{"compound": "high-pressure clinoenstatite (MgSiO3)", "space_group": "C2/c", "method": "DFT (r2SCAN)", "root mean square displacement (RMSD) of oxygen atoms along a single axis at 0 K [pm]": 5.2, "root mean square displacement (RMSD) of oxygen atoms along a single axis at 300 K [pm]": 7.1, "root mean square displacement (RMSD) of magnesium atoms along a single axis at 0 K [pm]": 5.0, "root mean square displacement (RMSD) of magnesium atoms along a single axis at 300 K [pm]": 7.3, "root mean square displacement (RMSD) of silicon atoms along a single axis at 0 K [pm]": 3.9, "root mean square displacement (RMSD) of silicon atoms along a single axis at 300 K [pm]": 5.7}
{"compound": "2H-MoSeS", "space_group": "No. 186", "method": "DFT (r2SCAN)", "root mean square displacement (RMSD) of sulfur atoms along a single axis at 0 K [pm]": 4.5, "root mean square displacement (RMSD) of sulfur atoms along a single axis at 300 K [pm]": 7.5, "root mean square displacement (RMSD) of selenium atoms along a single axis at 0 K [pm]": 3.7, "root mean square displacement (RMSD) of selenium atoms along a single axis at 300 K [pm]": 7.3, "root mean square displacement (RMSD) of molybdenum atoms along a single axis at 0 K [pm]": 3.2, "root mean square displacement (RMSD) of molybdenum atoms along a single axis at 300 K [pm]": 6.4}
{"compound": "skutterudite IrSb3", "method": "DFT (r2SCAN)", "root mean square displacement (RMSD) of antimony atoms along a single axis at 0 K [pm]": 3.3, "root mean square displacement (RMSD) of antimony atoms along a single axis at 300 K [pm]": 6.8, "root mean square displacement (RMSD) of iridium atoms along a single axis at 0 K [pm]": 2.7, "root mean square displacement (RMSD) of iridium atoms along a single axis at 300 K [pm]": 5.7}
{"compound": "B1 ZnO", "method": "DFT (r2SCAN)", "root mean square displacement (RMSD) of oxygen atoms along a single axis at 0 K [pm]": 5.6, "root mean square displacement (RMSD) of oxygen atoms along a single axis at 300 K [pm]": 7.7, "root mean square displacement (RMSD) of zinc atoms along a single axis at 0 K [pm]": 4.0, "root mean square displacement (RMSD) of zinc atoms along a single axis at 300 K [pm]": 7.2}
{"compound": "PtIn6Ga2O8", "space_group": "Fm-3m", "method": "DFT (r2SCAN)", "root mean square displacement (RMSD) of oxygen atoms along a single axis at 0 K [pm]": 5.4, "root mean square displacement (RMSD) of oxygen atoms along a single axis at 300 K [pm]": 7.8, "root mean square displacement (RMSD) of gallium atoms along a single axis at 0 K [pm]": 3.7, "root mean square displacement (RMSD) of gallium atoms along a single axis at 300 K [pm]": 6.8, "root mean square displacement (RMSD) of indium atoms along a single axis at 0 K [pm]": 3.5, "root mean square displacement (RMSD) of indium atoms along a single axis at 300 K [pm]": 7.4}
{"compound": "SrSiO3", "space_group": "No. 2", "method": "DFT (r2SCAN)", "root mean square displacement (RMSD) of oxygen atoms along a single axis at 0 K [pm]": 5.8, "root mean square displacement (RMSD) of oxygen atoms along a single axis at 300 K [pm]": 9.9, "root mean square displacement (RMSD) of silicon atoms along a single axis at 0 K [pm]": 4.3, "root mean square displacement (RMSD) of silicon atoms along a single axis at 300 K [pm]": 8.0, "root mean square displacement (RMSD) of strontium atoms along a single axis at 0 K [pm]": 4.2, "root mean square displacement (RMSD) of strontium atoms along a single axis at 300 K [pm]": 9.4}
{"compound": "ordered In0.875Al0.125As", "space_group": "No. 216", "method": "DFT (r2SCAN)", "root mean square displacement (RMSD) of aluminum atoms along a single axis at 0 K [pm]": 5.4, "root mean square displacement (RMSD) of aluminum atoms along a single axis at 300 K [pm]": 10.0, "root mean square displacement (RMSD) of arsenic atoms along a single axis at 0 K [pm]": 4.2, "root mean square displacement (RMSD) of arsenic atoms along a single axis at 300 K [pm]": 9.9, "root mean square displacement (RMSD) of indium atoms along a single axis at 0 K [pm]": 4.2, "root mean square displacement (RMSD) of indium atoms along a single axis at 300 K [pm]": 10.9}
{"compound": "RbAuTe", "space_group": "No. 51", "method": "DFT (r2SCAN)", "root mean square displacement (RMSD) of rubidium atoms along a single axis at 0 K [pm]": 5.7, "root mean square displacement (RMSD) of rubidium atoms along a single axis at 300 K [pm]": 17.0, "root mean square displacement (RMSD) of tellurium atoms along a single axis at 0 K [pm]": 4.5, "root mean square displacement (RMSD) of tellurium atoms along a single axis at 300 K [pm]": 14.6, "root mean square displacement (RMSD) of gold atoms along a single axis at 0 K [pm]": 4.2, "root mean square displacement (RMSD) of gold atoms along a single axis at 300 K [pm]": 14.8}
{"compound": "BaSrMgTeO6", "space_group": "No. 216", "method": "DFT (r2SCAN)", "root mean square displacement (RMSD) of tellurium atoms along a single axis at 0 K [pm]": 2.7, "root mean square displacement (RMSD) of tellurium atoms along a single axis at 300 K [pm]": 5.0, "root mean square displacement (RMSD) of barium atoms along a single axis at 0 K [pm]": 3.3, "root mean square displacement (RMSD) of barium atoms along a single axis at 300 K [pm]": 6.7}
{"compound": "ilmenite-type MgGeO3", "space_group": "R-3", "method": "DFT (r2SCAN)", "root mean square displacement (RMSD) of oxygen atoms along a single axis at 0 K [pm]": 4.9, "root mean square displacement (RMSD) of oxygen atoms along a single axis at 300 K [pm]": 6.4, "root mean square displacement (RMSD) of magnesium atoms along a single axis at 0 K [pm]": 4.8, "root mean square displacement (RMSD) of magnesium atoms along a single axis at 300 K [pm]": 6.7, "root mean square displacement (RMSD) of germanium atoms along a single axis at 0 K [pm]": 3.2, "root mean square displacement (RMSD) of germanium atoms along a single axis at 300 K [pm]": 5.3}
{"compound": "ordered ZnSe0.75S0.25", "space_group": "No. 215", "method": "DFT (r2SCAN)", "root mean square displacement (RMSD) of sulfur atoms along a single axis at 0 K [pm]": 5.0, "root mean square displacement (RMSD) of sulfur atoms along a single axis at 300 K [pm]": 9.2, "root mean square displacement (RMSD) of zinc atoms along a single axis at 0 K [pm]": 4.8, "root mean square displacement (RMSD) of zinc atoms along a single axis at 300 K [pm]": 10.9, "root mean square displacement (RMSD) of selenium atoms along a single axis at 0 K [pm]": 4.1, "root mean square displacement (RMSD) of selenium atoms along a single axis at 300 K [pm]": 9.3}
{"compound": "Ca5Al2Sb6", "space_group": "No. 55", "method": "DFT (r2SCAN)", "root mean square displacement (RMSD) of aluminum atoms along a single axis at 0 K [pm]": 5.6, "root mean square displacement (RMSD) of aluminum atoms along a single axis at 300 K [pm]": 10.5, "root mean square displacement (RMSD) of calcium atoms along a single axis at 0 K [pm]": 5.5, "root mean square displacement (RMSD) of calcium atoms along a single axis at 300 K [pm]": 10.9, "root mean square displacement (RMSD) of antimony atoms along a single axis at 0 K [pm]": 4.0, "root mean square displacement (RMSD) of antimony atoms along a single axis at 300 K [pm]": 9.9}
{"compound": "Mg2CdSeS2", "space_group": "No. 36", "method": "DFT (r2SCAN)", "root mean square displacement (RMSD) of cadmium atoms along a single axis at 0 K [pm]": 4.6, "root mean square displacement (RMSD) of cadmium atoms along a single axis at 300 K [pm]": 12.9}
{"compound": "SrS3", "space_group": "No. 113", "method": "DFT (r2SCAN)", "root mean square displacement (RMSD) of sulfur atoms along a single axis at 0 K [pm]": 5.6, "root mean square displacement (RMSD) of sulfur atoms along a single axis at 300 K [pm]": 10.8, "root mean square displacement (RMSD) of strontium atoms along a single axis at 0 K [pm]": 4.9, "root mean square displacement (RMSD) of strontium atoms along a single axis at 300 K [pm]": 12.0}
{"compound": "baddeleyite-type TaON", "method": "DFT (r2SCAN)", "root mean square displacement (RMSD) of nitrogen atoms along a single axis at 0 K [pm]": 4.7, "root mean square displacement (RMSD) of nitrogen atoms along a single axis at 300 K [pm]": 5.8, "root mean square displacement (RMSD) of oxygen atoms along a single axis at 0 K [pm]": 5.1, "root mean square displacement (RMSD) of oxygen atoms along a single axis at 300 K [pm]": 6.7, "root mean square displacement (RMSD) of tantalum atoms along a single axis at 0 K [pm]": 2.4, "root mean square displacement (RMSD) of tantalum atoms along a single axis at 300 K [pm]": 4.5}
{"compound": "wurtz-stannite Ag2CdSiS4", "method": "DFT (r2SCAN)", "root mean square displacement (RMSD) of cadmium atoms along a single axis at 0 K [pm]": 4.8, "root mean square displacement (RMSD) of cadmium atoms along a single axis at 300 K [pm]": 14.2}